DFT results

compound & space group & case & method & result \\
\hline
hexagonal SrHOCl & P6$_3$mc, hexagonal & - & RPA@r2SCAN & formation energy per atom -2.35 eV/atom \\
tetragonal CdTeMoO$_6$ & P$\bar{4}$2$_1$m, tetragonal & +3% [110] uniaxial strain, lateral dimensions fixed & r2SCAN+rVV10 & energy difference ΔE with respect to the unstrained lattice 5.509 meV atom⁻¹; axial stress under uniaxial loading (tensile positive) 4.099 GPa \\